Computed values

r2SCAN+U predicts that Ba₃Ti₃O₈ (P-1, no. 2) has an electron mass (at 40° from b) of 0.69 m_e, an electron mass (at 41° from the normal to the ac plane) of 1.2 m_e and an electron mass (at 35° from the normal to the bc plane) of 7.3 m_e.